First-principles data

According to AM05, Cd5 Se7 Zn2 (R3m) (remark: doubtful: it includes the strain energy of another functional's geometry) has a ΔE_f of -0.56 eV per atom.